Simulation summary

We ran r²SCAN+rVV10 on AlB$_{3}$N$_{4}$ (space group #12) and found that its average electron effective mass is 0.90 m_0.
We ran PBE on As$_{2}$B$_{5}$NP$_{2}$ (space group #160) and found that its density is 4.029 g cm⁻³, its mean distance to the closest neighbouring atom is 1.882 angstrom, its a-axis length is 3.203 angstrom, its cell length c is 38.94 angstrom and its average first-shell bond length around the B site is 1.949 angstrom.